Simulation summary

| formula | symmetry | functional | E_form [eV/atom] |
|---|---|---|---|
| FrAsS3 | Immm | r2SCAN+rVV10 | -0.60 |
| NaNi2H3S2O10 | C2/m | r2SCAN+U | -1.54 |
| Nb3Al3N | Fd-3m | r2SCAN | -0.72 |
| Nb6MoRu3 | P2_1/m | r2SCAN | -0.27 |
| C22H32N12O10Zn | P-1 | r2SCAN+rVV10 | -0.37 |
| Na2TaVSe4 | P-6m2 | r2SCAN | -1.09 |
| Sc2Fe3Ir | P63/mmc | r2SCAN | -0.44 |
| Sc5Co2Zn | I4/mcm | r2SCAN | -0.19 |